DFT results

amorphous InGaZnO4 quenched at 270 K/ps, Zn atom (neighbours O at 1.96, 2.10, 2.17 and 2.19 Å; H at 1.65 Å; nearest metal Ga at 2.84 Å; 1.65 Å from the defect) at interstitial H (charge -1; as H on metal; nearest metals Zn at 1.6 Å, In at 1.9 Å, Zn at 2.9 Å, In at 3.1 Å and Ga at 3.2 Å); LAK ΔSCF on r2SCAN geometries (remark: not checked against measurements; a learned potential made the glass; usually not the lowest form at this charge; without the cell's charged background, about 0.2 eV higher per unit of positive charge); Zn 2p chemical shift in binding energy, referenced to the average of all Zn sites in the defect-free film: 0.25 eV